Computed values

1. Ta(NH2)(HF) adsorbed on the nitrogen-terminated (10-11) face of epsilon-phase TaN: rev-vdW-DF2 (remark: some starts fell apart, so it may be short-lived) shortest Ta–N bond length between adsorbate and surface 1.97 angstrom, d_min(Ta_ads-Ta_surf) 2.76 angstrom, shortest N–Ta bond length between adsorbate and surface 2.37 angstrom, Ta–F bond distance in the adsorbate 2.40 angstrom, F–H bond distance in the adsorbate 1.01 angstrom, Ta–N bond distance in the adsorbate 2.11 angstrom